DFT results

1. pristine Ru(0001), Cl atom (bonded to P, and to Ru of the surface; one of 2 alike) of intact adsorbed PCl3, coverage = 0.99/nm2: r²SCAN+rVV10 (remark: at best metastable, as a reacted form is lower) Cl-P bond distance 2.21 Å, r(Cl_ads–Ru_surf) 2.51 Å, vertical distance above the highest heavy atom of the adsorbate-free surface 2.5 Å